Computed values

According to GFN1-xTB (tight binding), rhombohedral AgCuCl<sub>6</sub> (space group R-3) (at p = 1.5 GPa) has a density of states within about 0.2 eV of the Fermi level of 0.582 states/eV per atom.

At the GGA-PBEsol level, rhombohedral Pt<sub>4</sub>GeS<sub>5</sub> (space group R-3m) shows a density of states within about 0.2 eV of the Fermi level of 0.446 states/eV per atom.

At the MS-PBEl level, tetragonal FePdMn<sub>2</sub>N (space group P4/mmm) shows a density of states within about 0.2 eV of the Fermi level of 0.299 states/eV per atom, a spin polarisation near the Fermi level of -34.34 % and a largest spin moment on one atom of 3.607 μB.

At the HSE06 level, hexagonal CdMoN<sub>2</sub> (space group P6<sub>3</sub>mc) (-0.5% uniaxial strain parallel to [0001]) shows a density of states within about 0.2 eV of the Fermi level of 0.089 states/eV per atom.

According to r2SCAN+D3(BJ), trigonal W<sub>2</sub>TaS<sub>2</sub>Se<sub>2</sub>Te<sub>2</sub> (space group P3m1) has a density of states within about 0.2 eV of the Fermi level of 0.493 states/eV per atom.

According to v2-sregTM, C40 TaSi2 (space group P6422) (-1.5% biaxial strain in the (0001) plane) has a density of states within about 0.2 eV of the Fermi level of 0.374 states/eV per atom.

According to GGA-PBEsol, monoclinic Ca<sub>2</sub>Fe<sub>2</sub>Pb<sub>2</sub>C (space group C2/m) (under biaxial strain of -4.5% in the (001) plane) has a density of states within about 0.2 eV of the Fermi level of 0.640 states/eV per atom, an energy relative to the unstrained cell of 24.47 meV/atom and a mean in-plane stress, positive in tension of -4.078 GPa.

According to LDA, PtCu3 (space group Pm-3m) (+2% biaxial strain in the (110) plane, other dimensions held) has a density of states within about 0.2 eV of the Fermi level of 0.452 states/eV per atom.

At the r2SCAN+rVV10 level, Ir3Pt2Ni (space group C2/m) shows a density of states within about 0.2 eV of the Fermi level of 1.244 states/eV per atom.

At the optB88-vdW level, TaTe2 (space group R3m) (at 6 GPa) shows a density of states within about 0.2 eV of the Fermi level of 0.873 states/eV per atom and a mean Fermi velocity of 2.730 10⁵ m/s.

According to rMS-RPBEl, tetragonal RuIrNi<sub>3</sub>Al<sub>5</sub> (space group P4mm) (under biaxial strain of +2% in the (001) plane) has a density of states within about 0.2 eV of the Fermi level of 0.343 states/eV per atom.

According to OFR2, bcc Al (at p = 10 GPa) has a density of states within about 0.2 eV of the Fermi level of 0.381 states/eV per atom and a mean Fermi velocity of 15.74 10⁵ m/s.

According to r²SCAN, trigonal NbTi<sub>2</sub>Si<sub>2</sub>C<sub>5</sub> (space group P3m1) has a density of states within about 0.2 eV of the Fermi level of 0.381 states/eV per atom, a shear modulus (Hill average) of 75.51 GPa, a Young's modulus (Hill average) of 199.9 GPa, an elastic constant C11 of 332.0 GPa, an elastic constant C12 of 117.8 GPa and an elastic constant C13 of 121.0 GPa.

According to HSE06, orthorhombic MnFe<sub>4</sub>Pt<sub>3</sub> (space group Pmm2) (at the lattice parameters of MnFe<sub>4</sub>Ni<sub>3</sub>) (remark: doubtful: it relaxed to a cell whose proportions differ from the given one's by over 8%) has a density of states within about 0.2 eV of the Fermi level of 0.217 states/eV per atom, a spin polarisation near the Fermi level of -9.63 % and a largest spin moment on one atom of 3.878 μB.

According to GGA-PBEsol, tetragonal V<sub>2</sub>PdAu (space group P4/mmm) has a density of states within about 0.2 eV of the Fermi level of 1.053 states/eV per atom, a mean Fermi velocity of 2.986 10⁵ m/s, a shear modulus (Hill average) of 99.11 GPa, a Young's modulus (Hill average) of 257.7 GPa, an elastic constant C11 of 284.6 GPa and an elastic constant C12 of 202.2 GPa.

According to LDA, rhombohedral PdCu (space group R-3m) (at p = 9 GPa) has a density of states within about 0.2 eV of the Fermi level of 0.427 states/eV per atom and a mean Fermi velocity of 6.902 10⁵ m/s.

At the GGA-PBEsol level, monoclinic BiSbSe<sub>3</sub> (space group C2/m) shows a density of states within about 0.2 eV of the Fermi level of 0.096 states/eV per atom.

According to OFR2, cubic CoV (space group Pm-3m) (+0.5% uniaxial strain parallel to [110]) has a density of states within about 0.2 eV of the Fermi level of 0.715 states/eV per atom, a mean Fermi velocity of 2.816 10⁵ m/s, a spin polarisation near the Fermi level of 71.60 %, a largest spin moment on one atom of 1.304 μB, an energy relative to the unstrained cell of 0.179 meV/atom and a uniaxial stress, positive in tension of 1.239 GPa.

At the r²SCAN level, a sheet of ReMoS4 shows a density of states within about 0.2 eV of the Fermi level of 0.595 states/eV per atom.

According to SCAN+rVV10, A15 V<sub>3</sub>Co (remark: doubtful: the average over energy may be far from the value at the Fermi level itself, and can even change the other way) has a density of states within about 0.2 eV of the Fermi level of 0.625 states/eV per atom.

According to rMS-RPBEl, orthorhombic Mn<sub>3</sub>B<sub>4</sub> (space group Immm) (under biaxial strain of +2% in the (010) plane) has a density of states within about 0.2 eV of the Fermi level of 0.390 states/eV per atom, a spin polarisation near the Fermi level of -2.63 % and a largest spin moment on one atom of 2.209 μB. When unstrained Mn3B4 (orthorhombic, Immm) is measured, the ordered moment is 0.44 μB (for Mn, 4.2 K, Mn II site).

At the HSE06 level, orthorhombic Ti<sub>2</sub>Cu<sub>3</sub>Ni (space group Cmmm) shows a density of states within about 0.2 eV of the Fermi level of 0.626 states/eV per atom.

According to OFR2, ZrTaHf6 (space group Amm2) has a density of states within about 0.2 eV of the Fermi level of 0.938 states/eV per atom.

At the TM level, trigonal HfV<sub>2</sub>SiC<sub>4</sub> (space group P3m1) shows a density of states within about 0.2 eV of the Fermi level of 0.591 states/eV per atom.

At the HSE06 level, AgTi4 (space group R-3m) shows a density of states within about 0.2 eV of the Fermi level of 0.760 states/eV per atom.

According to sX-LDA, tetragonal Zr<sub>3</sub>Se<sub>2</sub> (space group I4/mmm) has a density of states within about 0.2 eV of the Fermi level of 0.298 states/eV per atom.

According to rSCAN, trigonal FePtSe (space group P-3m1) has a density of states within about 0.2 eV of the Fermi level of 0.611 states/eV per atom, a spin polarisation near the Fermi level of 3.92 % and a largest spin moment on one atom of 2.809 μB.

According to GGA-PBEsol, tetragonal Sr<sub>2</sub>Pd<sub>3</sub>ZnGe<sub>4</sub> (space group P-4m2) (under uniaxial strain of +1% in the [001] direction, other dimensions fixed) has a density of states within about 0.2 eV of the Fermi level of 0.458 states/eV per atom, an energy relative to the unstrained cell of 0.801 meV/atom and a uniaxial stress, positive in tension of 1.245 GPa.

At the HSE06 level, hexagonal Sc<sub>2</sub>TiO (space group P6<sub>3</sub>/mmc) (at the lattice parameters of Sc<sub>2</sub>ZrO) shows a density of states within about 0.2 eV of the Fermi level of 0.658 states/eV per atom.

At the optB88-vdW level, Ca3MgSi6 (space group Pm) shows a density of states within about 0.2 eV of the Fermi level of 0.159 states/eV per atom.

According to GGA-PBEsol, Ir8Ni (space group I4/mmm) (+0.75% uniaxial strain along [100]) has a density of states within about 0.2 eV of the Fermi level of 1.069 states/eV per atom, an energy relative to the unstrained cell of 1.312 meV/atom and a uniaxial stress, positive in tension of 3.947 GPa.

According to vdW-DF-cx, BaMn2NP (space group Cmcm) (at 10 GPa) (remark: not the ground state) has a density of states within about 0.2 eV of the Fermi level of 0.781 states/eV per atom, a spin polarisation near the Fermi level of -12.38 % and a largest spin moment on one atom of 0.793 μB.